First-principles data

MgGaAl (I41/amd), (001) surface
functional: r2SCAN
surface energy per unit area: 0.53 J/m²